| Crystal | Space group | Method | Result |
|---|---|---|---|
| Cs$_2$Be$_3$Se$_4$ (cesium beryllium selenide) | Ibam, no. 72 | r2SCAN | m$_h$* along a 0.88 m_0; hole effective mass along the b axis 1.2 m_0; c-axis hole mass m$_h$,c 6.5 m_0 |
| AlV$_3$O$_9$ (aluminum vanadium oxide) | C2/c, no. 15 | r2SCAN | hole effective mass at 7° from the normal to the bc plane 2.8 m_0; m$_h$* (7° from c) 26 m_0; hole effective mass along the b axis 29 m_0 |
| NaCoF$_3$ (sodium cobalt fluoride) | Cmcm, no. 63 | r2SCAN+U | m$_h$* along a 7.9 m_0; c-axis hole mass m$_h$,c 8.1 m_0 |
| C18H12Lu2O14 | P-1 | r2SCAN+rVV10 | hole effective mass along a direction 7° from [11$\bar{1}$] 22 m_0; hole effective mass along a direction 5° from [1$\bar{1}$0] 29 m_0 |
| SrLu$_2$F$_8$ (strontium lutetium fluoride) | C2/m, no. 12 | r2SCAN | hole effective mass along a direction 6° from [10$\bar{1}$] 3.5 m_0; hole effective mass along the b axis 9.2 m_0; hole effective mass at 22 degrees from the direction perpendicular to the ab plane 18 m_0 |
| Mn$_2$OF$_3$ | Cmcm, no. 63 | r2SCAN+U | hole effective mass along the b axis 1.0 m_0; c-axis hole mass m$_h$,c 4.0 m_0; m$_h$* along a 7.4 m_0 |
| SrLaS2F | P4/nmm | r2SCAN | valence-band hole effective mass within the ab plane 1.2 m_0 |
| NaGeH | P2$_1$/m, no. 11 | r2SCAN | hole effective mass at 8 degrees from the direction perpendicular to the ab plane 0.10 m_0; hole effective mass along the b axis 0.88 m_0; hole mass 8° off the a-axis 2.8 m_0 |